| Formula | Space group | Case | Theory | Seebeck coefficient at 600 K (doping 1e+18 per cm³) [μV/K] | Seebeck coefficient at 600 K (doping 1e+19 per cm³) [μV/K] | Seebeck coefficient at 600 K (doping 1e+20 per cm³) [μV/K] | Seebeck coefficient at 600 K (doping 1e+21 per cm³) [μV/K] |
|---|---|---|---|---|---|---|---|
| Sr2SnO2Se2 | C2/m | holes | HSE06+SOC | 708 | 509 | 312 | 127 |